Simulation summary

DFT-r2SCAN gives triclinic TaRh4Pt7 in P-1 an electrons per atom (filled shells, Ta 5d) of 3.7, a band centre from the Fermi level (filled shells, Ta 5d) of -3.89 eV, an electrons per atom (filled shells, Rh 4d) of 8.2, a band centre from the Fermi level (filled shells, Rh 4d) of -2.72 eV, an electrons per atom (filled shells, Pt 5d) of 8.9 and a band centre from the Fermi level (filled shells, Pt 5d) of -3.80 eV.